According to hybrid DFT (HSE06), ZnPt2In intermetallic (Pmm2) (remark: without LO-TO splitting) has a top zone-centre optical mode of 190 cm⁻¹.

At the DFT-PBEsol level, Ag2TeI4 (I4/m) shows an elastic stiffness coefficient c13 of 7.21 GPa, an elastic stiffness coefficient c33 of 25.58 GPa, an elastic stiffness coefficient c44 of 6.27 GPa, a νH of 0.243, a polycrystalline longitudinal elastic wave velocity vl of 1.911 km/s and a transverse elastic wave velocity in the polycrystal of 1.114 km/s.